DFT results

We ran r2SCAN on Be$_{2}$BN [R-3m] and found that its cell volume per atom is 7 Å3/atom.

When FeNiSi4 [I41/amd] is calculated with r2SCAN, the heat of formation is -0.3 eV per atom.

We ran HSE06 with spin-orbit coupling where it matters, at 300 K on rock-salt cadmium oxide and found that its density of states effective mass of holes calculated with the HSE06 hybrid functional is 5.32 m₀.

When InGaTe$_{2}$ [I4/mcm] is calculated with HSEsol, the cell volume per atom is 29 Å3/atom.

We ran r²SCAN+U, with HSE06's ε∞ on MnTiSiO5 [P-1] and found that its low-frequency dielectric constant is 46.

We ran HSE06 on MgNb2O4 [Pnnm] and found that its calculated bandgap energy is 2.2 eV.

We ran r²SCAN+D4 on CdSb2Br2 [R-3m] and found that its G-modulus is 10 GPa and its Young's modulus is 26 GPa.

We ran HSE06 on Tb4Mn3GeO14 [R-3m] (remark: 4f levels left out) and found that its calculated bandgap energy is 3.0 eV.

When a Li$_{2}$NiPt$_{3}$(21-31) slab [P-62m] is calculated with r2SCAN, the surface energy is 1.6 J m⁻².

When BeGa2O4 [I-42d] is calculated with HSE06, the calculated E$_{g}$ (direct) is 4.76 eV.

When Ru$_{4}$Os$_{5}$Ga$_{3}$Al$_{3}$Si$_{9}$ [P-1] is calculated with r2SCAN, the mass per unit volume is 9.30 g/cm³, the E$_{compound}$ − E$_{competing}$ phases is 15 meV/atom and the atomization energy per atom is 5.83 eV per atom.

We ran r2SCAN on the (100) surface of Dy4MgAl3B16 [Pmm2] and found that its surface energy is 2.3 J m⁻².

We ran r²SCAN+rVV10 on Cr$_{3}$Te$_{2}$Se$_{2}$ [P-3m1] (remark: the magnetic order is undecided) and found that its maximum magnetic moment on an individual atom is 3.58 μB, its magnetic polarization J is 0.74 T, its magnitude of the spin polarisation of the Fermi-level density of states is 100 % and its energy gain of the FM state over the most stable alternative spin configuration is 2 meV per magnetic atom.

We ran r²SCAN+rVV10 on Cs$_{4}$SiTe$_{4}$ [P-43n] and found that its G-modulus is 5 GPa and its Young's modulus is 13 GPa.

When K13Na2Te [P-3m1] is calculated with r2SCAN, the heat of formation is -0.2 eV per atom.

When SrCdSn$_{2}$O$_{6}$ [R-3] is calculated with HSE06, the heat of formation is -1.8 eV per atom.

We ran phonons at Γ and the response to a field (r²SCAN+rVV10) on ZrSn$_{2}$Se$_{4}$ [Pbam] (temperature: 900, bands: hse06, carriers: electrons, doping: 19) and found that its static dielectric constant used in AMSET is 24.7 and its effective energy of the polar optical phonons is 19 meV.

When a HfTa$_{2}$ReOsB$_{2}$(111) slab [Amm2] is calculated with r2SCAN, the surface energy is 3.0 J m⁻².

When NaP$_{3}$ [C222$_{1}$] is calculated with r2SCAN, the cell volume per atom is 24 Å3/atom.

When palladium dioxide [P-3m1] (temperature: 300, bands: hse06, carriers: holes, doping: 20) is calculated with perturbation theory (r²SCAN), the ion-clamped dielectric constant passed to AMSET is 10.2.

When SrGe$_{3}$Si$_{4}$ [P-3m1] is calculated with r2SCAN, the heat of formation is -0.2 eV per atom.

When bismuth pyrotitanate [P3$_{2}$] (gap: own, wavelength: 589, thickness: 500) is calculated with r²SCAN with independent particles and r²SCANh's gap, at long wavelengths, the long-wavelength refractive index (IPA) is 2.44 and the IPA birefringence Δn(0) in the static limit is 0.003.

We ran r²SCAN+rVV10 on LuSbS$_{3}$ [Pnma] and found that its G-modulus is 22 GPa and its Young's modulus is 56 GPa.

When a ScMg$_{3}$Al$_{5}$C$_{6}$(201) slab [Cm] is calculated with r2SCAN, the surface energy is 1.5 J m⁻².